LDA predicts that CaPb3 (Pm-3m) (remark: without LO-TO splitting) has a highest phonon wavenumber at q = 0 (without LO–TO splitting) of 158 cm^-1.
PBE+D3(BJ) gives CdPtF6 (R-3m) a unit cell dimension a of 8.121 Å, a lattice constant c of 6.344 Å, a mass density of 5.794 g/cm^3 and a mean nearest-neighbour (NN) spacing of 2.012 Å. As measured, CdPtF6 (LiSbF6 type, R-3) has a density of 6.28 g/cm³ (powder).